ZrY6O12 (R-3, rhombohedral), neutral Y vacancy (VY), 38-atom simulation cell, with respect to the elemental phases by r²SCAN+D3(BJ) (remark: doubtful: it includes the strain energy of another functional's geometry) → defect formation energy 13.17 eV
In2Pd4CaSr (P-6m2, hexagonal), neutral Sr vacancy (VSr), 32-atom simulation cell, with respect to the elemental phases by r²SCAN+SOC (remark: doubtful: it includes the strain energy of another functional's geometry) → defect formation energy 3.33 eV